crystal & space group & case & method & atomic volume [Å³/atom] \\
\hline
Zr$_{2}$WN$_{4}$ (zirconium tungsten nitride) & Cmmm, #65 & - & r²SCAN & 13 \\
LaMn$_{3}$AlN$_{4}$ (lanthanum manganese aluminum nitride) & I4$_{1}$/a, #88 & - & r²SCAN & 12 \\
Na6NiO4 & Cmc21 & - & r2SCAN+U & 13 \\
ZrWMoO$_{7}$ (zirconium tungsten molybdenum oxide) & P2$_{1}$, #4 & - & r2SCAN+rVV10 & 12 \\
Ba$_{3}$La$_{2}$Sb$_{4}$ (barium lanthanum antimonide) & P2$_{1}$/c, #14 & - & r2SCAN+rVV10 & 38 \\
Ge1 Pd12 Si5 & P$\bar{6}$2m, #189 & - & PBEsol & 14 \\
intermetallic Fe$_{2}$Ga$_{3}$Al$_{5}$ & Cmcm, #63 & - & r²SCAN & 15 \\
RbMgScF$_{6}$ (rubidium magnesium scandium fluoride) & Imma, #74 & no spin & r2SCAN+rVV10 & 16 \\